formula  space group  system  method  remark  result
Pd$_2$MgSr  R$\bar{3}$m  -  PBEsol  -  V/N 23 Å³ per atom
ZnSiO$_3$ (zinc metasilicate)  Pnma  -  HSE06  -  computed largest gap near E$_F$ 5.905 eV; computed highest occupied to lowest unoccupied eigenvalue gap 5.905 eV
MnCrIn$_2$O$_6$  P1  -  MGGAC  -  largest local magnetic moment (spin contribution) 3.773 Bohr magnetons
SnPd$_3$  I4/mmm  $\mathrm{H_{i}}^{0}$, 32-atom supercell, Pd-rich conditions  HSE06  doubtful: it includes the strain energy of another functional's geometry  defect formation energy 0.4 eV